Simulation summary

When H2* → 2 H* on H-precovered Ru(0001) (13.8 H/nm²) (A = 1.02 nm²) is calculated with rev-vdW-DF2 (remark: this method missed its lab check on clean surfaces' barriers), the activation energy from the adsorbed reactant is 0.01 eV, the reverse reaction barrier with respect to separately adsorbed products is 0.78 eV, the E_TS relative to the gas-phase reactant is -0.23 eV and the change in transition-state energy from the clean surface, with both energies relative to the gas is 0.26 eV.
When a Cu substitutional on Si in tetragonal WSi2 (I4/mmm) (chemical potentials bounded by the elemental phases or spontaneous vacancy formation, competing compounds not considered) is calculated with r²SCAN (remark: not checked against measurements; may not be converged with the cell's size), the Cu impurity formation energy in the W-rich limit, referenced to bulk Cu is 0.65 eV and the Cu impurity formation energy in the Si-rich limit, referenced to bulk Cu is 1.12 eV.
When the formation of SiH3SiH2SiH2* and HF* from Si3H8* and F* on the Si-terminated (011) facet of IrSi (unit cell with b < a < c) is calculated with RPBE//rev-vdW-DF2 (remark: not checked against measurements; an adsorbate has partly split), the reaction energy E_rxn, non-interacting separate adsorbates is -0.29 eV.
When the band of the antisymmetric Si-C stretch of CH3 bonded to Si (mixed with the rock of CH3 bonded to Si; one mode per cell) at the reacting site after the step N-H* + SiMe3(NMe2) → N-SiMe3* + HNMe2 on AlN(10-10) with all Al on-top sites singly occupied by NH2 and all N on-top sites by H (simulation cell of 0.9 nm²) is calculated with rev-vdW-DF2 (remark: the product may have lower forms), the ⟨d⟩ of the stretching bonds is 1.886 Å.
When a surface O atom (bonded to 3 Zr, and to Zr of the adsorbate; 0.7 Å below the adsorbate-free surface's top heavy atom) beside the adsorbed product of the step (O)2Zr(C5H5)(NMe2)* + H2O → (O)2Zr(C5H5)(OH)* + HNMe2 (earlier: ZrCp(NMe2)3 binds at O-H and loses NMe2 as HNMe2, then the grafted group loses NMe2 as HNMe2 to another O-H) on hydroxylated m-ZrO2(-111) slab with 4.5 bridge-bonded OH per nm² of surface (areal coverage of 0.75 per square nanometer) is calculated with r2SCAN+rVV10 (remark: the product may have lower forms), the shortest O–Zr bond length is 2.14 Å, the length of the longest oxygen–zirconium bond is 2.35 Å and the distance from surface O to the bonded Zr atom of the adsorbate is 2.25 Å.
We ran LAK on r2SCAN geometries on an H atom (neighbours Zn at 1.60 Å (which has 3 O), Zn at 1.86 Å (4 O); nearest O at 2.40 and 2.50 Å) at interstitial H (charge -1; as H on metal; nearest metals Zn at 1.6 Å, Zn at 1.9 Å, Ga at 2.2 Å, Ga at 3.0 Å and Ga at 3.1 Å) in amorphous Ga-Zn oxide (Ga:Zn = 1:1) (remark: such values missed their lab check, which had only other elements; a learned potential made the glass; usually not the lowest form at this charge) and found that its electric quadrupole coupling constant C_Q of the ²H nucleus is 0.062 MHz and its asymmetry η_Q of the quadrupole coupling tensor is 0.24.
When Y2RhSi3 (P63/mmc) (r2SCAN structure) is calculated with LAK, the ballistic conductance per unit area across the (0001) plane is 0.271 ×10¹⁵ S/m², the ballistic conductance per unit area across the (10-10) plane is 0.222 ×10¹⁵ S/m², the ballistic conductance per unit area across the (11-20) plane is 0.220 ×10¹⁵ S/m² and the ballistic conductance per unit area across the (10-11) plane is 0.253 ×10¹⁵ S/m².
We ran ωB97M-V//PBE0-D3(BJ) on the gas-phase reaction Rh(hfac)(cod) + H2 → RhH(cod) + Hhfac (cod: 1,5-cyclooctadiene, hfac: hexafluoroacetylacetonato) (remark: not checked against measurements) and found that its reaction enthalpy ΔH_r at T = 298 K is 201.8 kJ mol⁻¹, its reaction Gibbs free energy at 298 K and 1 bar is 175 kJ mol⁻¹, its reaction Gibbs free energy at 500 K and 1 bar is 156 kJ mol⁻¹ and its reaction Gibbs free energy at 700 K and 1 bar is 137 kJ mol⁻¹.
When O in an interstitial position in zinc-blende BP (neutral defects at 1e20 cm⁻³) is calculated with r2SCAN + T-matrix and Boltzmann transport (remark: this method missed its lab check; rough, as an atom is too loosely held to be harmonic), the κ_L (300 K, massless defect, IFC perturbation only) is 249 W/m-K.
We ran r2SCAN-D4//PBE0-D3(BJ) on the gas-phase reaction SiH2(NEt2)2 + HF → SiH2F(NEt2) + HNEt2 (remark: not checked against measurements) and found that its reaction enthalpy ΔH_r at T = 298 K is -93.1 kJ mol⁻¹.
When monoclinic Hf0.5Zr0.5O2 (P21/c) alloyed with Sc and Ta at 12.5% and 12.5% of the metal sites, respectively (zero pressure, one Hf12Zr12Sc4Ta4O64 SQS) is calculated with r2SCAN+rVV10, the ECN of Ta is 6.6, the average bond distance of Ta to its bonded neighbors is 2.041 Å, the ECN of O is 3.4 and the average bond distance of O to its bonded neighbors is 2.119 Å.
When the gas-phase dissociation SiF3(OEt) → SiF2(OEt) + F is calculated with PBE0-D3(BJ)//ωB97X-D3(BJ) (remark: not checked against measurements), the bond cleavage energy at 0 K is 6.76 eV.